Calculated properties

According to PBEsol, the (010) face of TiW₃ in Cmmm (9.0 Å thin film) has a surface energy σ of 3.18 J/m².

At the PBE+D3 level, the (010) face of Na₂Ag₃Cl₅ in C2/m (5.9 Å thin film) (remark: doubtful: it includes the strain energy of another functional's geometry) shows a surface energy σ of 0.60 J/m².

According to r²SCAN, the (010) face of WSiGe in Cmmm (11.9 Å thin film) (remark: doubtful: it includes the strain energy of another functional's geometry) has a surface energy σ of 1.90 J/m².

At the PET-MAD-S 1.6 (machine-learned potential) level, the (101̄1) face of GeP₃ in R3̄m (15.4 Å thin film) shows a surface energy σ of 0.48 J/m².

According to LDA, the (100) face of TiSi in Cmmm (7.3 Å thin film) (remark: doubtful: it includes the strain energy of another functional's geometry) has a surface energy σ of 1.98 J/m².

According to revPBE, the (11-20) surface of MgSnAs2 in R3m (4.3 Å film) (remark: doubtful: it includes the strain energy of another functional's geometry) has a surface energy σ of 0.34 J/m².

At the MACE-MPA-0 (machine-learned potential) level, the (110) face of Pb₆S₅Se in P2/m (11.1 Å thin film) shows a surface energy σ of 0.29 J/m².

According to r²SCAN, the (112̄0) face of ordered In₀.₅Ga₀.₅Sb in P3m1 (8.9 Å thin film) (remark: doubtful: it includes the strain energy of another functional's geometry) has a surface energy σ of 0.39 J/m².